DFT results

r2SCAN meta-GGA run on PtCoSi4 (R-3m, No. 166), at 10 GPa finished: electronic density of states near the Fermi level (within about 0.2 eV) = 0.176 states/eV per atom
MACE-MPA-0 (machine-learned potential) run on LaScO3 (C2/m, No. 12) finished: GH = 47.28 GPa, VRH-averaged elastic modulus E = 124.0 GPa, Poisson's ratio (Hill) = 0.311, polycrystalline P-wave velocity = 6.100 km/s, transverse sound velocity vt of the polycrystalline aggregate = 3.194 km/s, Debye temperature ΘD from the average sound velocity = 416.8 K